r2SCAN+rVV10 run on monoclinic NaIrCl6 [C2/c, no. 15] finished: magnetization M = 0.0 μ_B/atom
r2SCAN run on tetragonal Hf3Co2Ir [P4/mmm, no. 123] finished: magnetization M = 0.4 μ_B/atom
r2SCAN run on orthorhombic MnIr4Ga3 [Pmmm, no. 47] finished: magnetization M = 0.0 μ_B/atom
r2SCAN+rVV10 run on KAgCuBr5 [C2/c] finished: magnetization M = 0.0 μ_B/atom